DFT results

DFT (PBE) run on Si5C4Sn (P1) finished: lattice constant a = 3.297 Å, lattice constant b = 4.746 Å, lattice constant c = 8.945 Å, density = 3.844 g/cm³, mean distance to the nearest neighbour = 1.876 Å, mean distance from Sn to its 3 nearest neighbours = 2.184 Å
r2SCAN meta-GGA run on LuPdIn (P-62m) finished: lattice constant a = 7.627 Å, lattice constant c = 3.713 Å [observed: a = 7.629, c = 3.684 Å (Fe2P type)]
DFT (PBEsol) run on Mg3H2Cl4, (100) slab, ~7 Å thick, indexed on the ordered crystal's axes finished: lattice constant a = 7.257 Å, lattice constant b = 7.288 Å, height between the outermost atoms = 7.534 Å
DFT (PBE) run on MgZn5O6 (Cm) finished: lattice constant a = 17.04 Å, lattice constant b = 3.288 Å, lattice constant c = 5.272 Å
DFT (PBE) run on InGaAlN3 (P3m1) finished: lattice constant a = 3.301 Å, lattice constant c = 16.22 Å
DFT (PBEsol) run on Sr2Ni2SiGe (Pmm2) finished: lattice constant a = 3.997 Å, lattice constant b = 4.616 Å, lattice constant c = 6.929 Å
DFT (PBEsol) run on BaSrZrTiO6 (P4_2/m), hafnium dopant on a zirconium site, 1 out of 4 finished: lattice constant a = 5.703 Å, lattice constant c = 8.081 Å, mean distance from the doped site to its 6 nearest neighbours = 2.072 Å, change in volume per atom = -0.169 %
DFT (PBEsol) run on Mg3Mn2O5 (C2/m) (remark: not the ground state) finished: lattice constant a = 10.08 Å, lattice constant b = 3.035 Å, lattice constant c = 7.468 Å
r2SCAN meta-GGA run on In3GaP4 (R3m), selenium dopant on a phosphorus site (site 2 of 4), doped with 25% selenium finished: lattice constant a = 4.251 Å, lattice constant c = 39.81 Å, mean distance from the doped site to its 4 nearest neighbours = 2.589 Å, change in volume per atom = 6.679 %
DFT (PBEsol) run on Ge2SiN4 (I-42d), aluminum dopant on a germanium site, 1 out of 8 finished: lattice constant a = 6.739 Å, lattice constant c = 6.611 Å, mean distance from the doped site to its 4 nearest neighbours = 1.866 Å, change in volume per atom = 0.238 %
DFT (PBEsol) run on TiO2 (P3_121) finished: lattice constant a = 5.711 Å, lattice constant c = 6.276 Å
DFT-LDA run on Hf4CN2 (I4/mmm) finished: lattice constant a = 4.476 Å, lattice constant c = 9.088 Å, density = 13.76 g/cm³, mean distance to the nearest neighbour = 2.210 Å, shortest distance between two atoms = 2.171 Å